Simulation summary

At the r2SCAN+rVV10 level, RhY5Te4 in #139 (remark: metallic, and in good metals electrons carry most of the heat) shows a bulk-to-shear modulus ratio of 1.79, a longitudinal sound velocity vL of 4.24 km s⁻¹, a sound velocity vT (shear mode) of 2.40 km s⁻¹, an average elastic wave velocity vm of 2.67 km s⁻¹, a Debye characteristic temperature of 262 K and a lower limit of lattice thermal conductivity of 0.55 W/m-K.
At the DFT (r2SCAN) level, Sn2Mn6ScGe4 in #191 (remark: metallic, and in good metals electrons carry most of the heat) shows a bulk-to-shear modulus ratio of 1.38, a longitudinal sound velocity vL of 5.29 km s⁻¹, a sound velocity vT (shear mode) of 3.21 km s⁻¹, an average elastic wave velocity vm of 3.55 km s⁻¹, a Debye characteristic temperature of 425 K and a lower limit of lattice thermal conductivity of 1.1 W/m-K.
At the DFT (r2SCAN) level, BaPtZn3 in Imma (remark: metallic, and in good metals electrons carry most of the heat) shows a bulk-to-shear modulus ratio of 2.73, a longitudinal sound velocity vL of 3.47 km s⁻¹, a sound velocity vT (shear mode) of 1.72 km s⁻¹, an average elastic wave velocity vm of 1.93 km s⁻¹, a Debye characteristic temperature of 204 K and a lower limit of lattice thermal conductivity of 0.48 W/m-K.
According to r2SCAN+rVV10, GaSeS in #1 has a bulk-to-shear modulus ratio of 1.53, a longitudinal sound velocity vL of 3.56 km s⁻¹, a sound velocity vT (shear mode) of 2.11 km s⁻¹, an average elastic wave velocity vm of 2.33 km s⁻¹, a Debye characteristic temperature of 243 K and a lower limit of lattice thermal conductivity of 0.53 W/m-K.
According to DFT (r2SCAN), cobalt phosphosulfide (CoPS) in #198 has a bulk-to-shear modulus ratio of 1.14, a longitudinal sound velocity vL of 8.19 km s⁻¹, a sound velocity vT (shear mode) of 5.21 km s⁻¹, an average elastic wave velocity vm of 5.73 km s⁻¹, a Debye characteristic temperature of 723 K and a lower limit of lattice thermal conductivity of 1.9 W/m-K.
At the DFT (r2SCAN) level, Zn4La5Sr in #123 (remark: metallic, and in good metals electrons carry most of the heat) shows a bulk-to-shear modulus ratio of 1.75, a longitudinal sound velocity vL of 3.24 km s⁻¹, a sound velocity vT (shear mode) of 1.85 km s⁻¹, an average elastic wave velocity vm of 2.05 km s⁻¹, a Debye characteristic temperature of 196 K and a lower limit of lattice thermal conductivity of 0.40 W/m-K.
At the DFT (r2SCAN) level, Ga2MgSr2 in #12 (remark: metallic, and in good metals electrons carry most of the heat) shows a bulk-to-shear modulus ratio of 1.96, a longitudinal sound velocity vL of 3.73 km s⁻¹, a sound velocity vT (shear mode) of 2.05 km s⁻¹, an average elastic wave velocity vm of 2.29 km s⁻¹, a Debye characteristic temperature of 223 K and a lower limit of lattice thermal conductivity of 0.46 W/m-K.
According to r2SCAN+rVV10, Cs2PoI6 in Fm-3m has a bulk-to-shear modulus ratio of 1.88, a longitudinal sound velocity vL of 2.15 km s⁻¹, a sound velocity vT (shear mode) of 1.20 km s⁻¹, an average elastic wave velocity vm of 1.34 km s⁻¹, a Debye characteristic temperature of 112 K and a lower limit of lattice thermal conductivity of 0.20 W/m-K.
According to r2SCAN+rVV10, Ba5P8 in #12 has a bulk-to-shear modulus ratio of 1.78, a longitudinal sound velocity vL of 4.33 km s⁻¹, a sound velocity vT (shear mode) of 2.45 km s⁻¹, an average elastic wave velocity vm of 2.73 km s⁻¹, a Debye characteristic temperature of 263 K and a lower limit of lattice thermal conductivity of 0.54 W/m-K.
At the r2SCAN+rVV10 level, AgCsBr2 in #63 shows a bulk-to-shear modulus ratio of 2.72, a longitudinal sound velocity vL of 2.57 km s⁻¹, a sound velocity vT (shear mode) of 1.28 km s⁻¹, an average elastic wave velocity vm of 1.44 km s⁻¹, a Debye characteristic temperature of 133 K and a lower limit of lattice thermal conductivity of 0.28 W/m-K.
According to DFT (r2SCAN), Hf3CrSe6 in #148 (remark: metallic, and in good metals electrons carry most of the heat) has a bulk-to-shear modulus ratio of 1.36, a longitudinal sound velocity vL of 3.53 km s⁻¹, a sound velocity vT (shear mode) of 2.15 km s⁻¹, an average elastic wave velocity vm of 2.38 km s⁻¹, a Debye characteristic temperature of 248 K and a lower limit of lattice thermal conductivity of 0.54 W/m-K.
At the DFT (r2SCAN) level, ZrNb2Sb in Cmcm (remark: metallic, and in good metals electrons carry most of the heat) shows a bulk-to-shear modulus ratio of 2.73, a longitudinal sound velocity vL of 5.17 km s⁻¹, a sound velocity vT (shear mode) of 2.56 km s⁻¹, an average elastic wave velocity vm of 2.88 km s⁻¹, a Debye characteristic temperature of 314 K and a lower limit of lattice thermal conductivity of 0.77 W/m-K.
At the DFT (r2SCAN) level, Al2ZnIr2NiTi3 in #38 (remark: metallic, and in good metals electrons carry most of the heat) shows a bulk-to-shear modulus ratio of 2.23, a longitudinal sound velocity vL of 5.69 km s⁻¹, a sound velocity vT (shear mode) of 3.01 km s⁻¹, an average elastic wave velocity vm of 3.37 km s⁻¹, a Debye characteristic temperature of 410 K and a lower limit of lattice thermal conductivity of 1.1 W/m-K.
At the r2SCAN+rVV10 level, Ti2CrTe6 in #12 (remark: metallic, and in good metals electrons carry most of the heat) shows a bulk-to-shear modulus ratio of 1.81, a longitudinal sound velocity vL of 3.04 km s⁻¹, a sound velocity vT (shear mode) of 1.71 km s⁻¹, an average elastic wave velocity vm of 1.91 km s⁻¹, a Debye characteristic temperature of 189 K and a lower limit of lattice thermal conductivity of 0.40 W/m-K.
According to DFT (r2SCAN), AuSbO3 in #12 has a bulk-to-shear modulus ratio of 2.80, a longitudinal sound velocity vL of 3.81 km s⁻¹, a sound velocity vT (shear mode) of 1.87 km s⁻¹, an average elastic wave velocity vm of 2.10 km s⁻¹, a Debye characteristic temperature of 251 K and a lower limit of lattice thermal conductivity of 0.68 W/m-K.
According to DFT (r2SCAN), Pd4Ca2P3 in #119 (remark: metallic, and in good metals electrons carry most of the heat) has a bulk-to-shear modulus ratio of 3.03, a longitudinal sound velocity vL of 5.16 km s⁻¹, a sound velocity vT (shear mode) of 2.47 km s⁻¹, an average elastic wave velocity vm of 2.77 km s⁻¹, a Debye characteristic temperature of 316 K and a lower limit of lattice thermal conductivity of 0.82 W/m-K.